Calculated properties

| compound | space group | system | functional | result |
|---|---|---|---|---|
| Hf₅N₅Zr | C2/m | neutral O interstitial (Oᵢ), 44-atom simulation cell | DFT-r2SCAN | largest shift of a host atom 0.103 Å |
| BeCdS₂Te₂Zn₂ | Pm | - | DFT-HSE06 | volume 24.1 Å³ per atom |
| BaPd2P4 | I4/mmm | (100) surface, 10.2 Å film | r²SCAN+rVV10 | work function 4.33 eV |
| HfZr3S6Se2 | P2/m | - | r²SCAN+D3(BJ) | lattice constant a 6.386 Å; lattice constant b 3.692 Å; lattice constant c 11.92 Å; β of the conventional cell 90.13 ° |